DFT results

crystal & case & theory & remark & result \\
\hline
MgSiO$_3$ with an amorphous structure & one Kr atom, at one cell's bottleneck, in a ring of 2 Mg, 3 Si and 5 O atoms, centred 1.69 Å from the nearest atom of the undisturbed glass, closest contact Kr to O 2.57 Å, at the transition state & r2SCAN+rVV10 & a learned potential made the glass; bonds of the glass change; counted from a lower form of the glass & net atomic charge on Kr (Bader) -0.02 e; max. atomic displ. (host atoms) 0.98 Å; host strain energy 1.79 eV \\
TiSi$_2$O$_6$ with an amorphous structure & one Kr atom, at one cell's bottleneck, in a ring of 4 Ti, 4 Si and 8 O atoms, centred 1.81 Å from the nearest atom of the undisturbed glass, closest contact Kr to O 2.78 Å, at the transition state & r2SCAN+rVV10 & a learned potential made the glass; bonds of the glass change & net atomic charge on Kr (Bader) 0.02 e; max. atomic displ. (host atoms) 1.12 Å; host strain energy 1.40 eV \\
Ga$_2$O$_3$ with an amorphous structure & one Kr atom, at one cell's bottleneck, in a ring of 6 Ga and 6 O atoms, centred 1.69 Å from the nearest atom of the undisturbed glass, closest contact Kr to O 2.55 Å, at the transition state & r2SCAN+rVV10 & a learned potential made the glass; bonds of the glass change & net atomic charge on Kr (Bader) 0.01 e; max. atomic displ. (host atoms) 1.20 Å; host strain energy 2.92 eV; deformation energy E$_{def}$ remaining after guest removal 0.56 eV \\
MgAl$_2$O$_4$ with an amorphous structure & one Kr atom, at one cell's bottleneck, in a ring of 5 Al, 1 Mg and 6 O atoms, centred 1.3 Å from the nearest atom of the undisturbed glass, closest contact Kr to O 2.50 Å, at the transition state & r2SCAN+rVV10 & a learned potential made the glass; bonds of the glass change; a lower path may be missing & net atomic charge on Kr (Bader) -0.03 e; max. atomic displ. (host atoms) 1.31 Å; host strain energy 3.92 eV; deformation energy E$_{def}$ remaining after guest removal 0.26 eV \\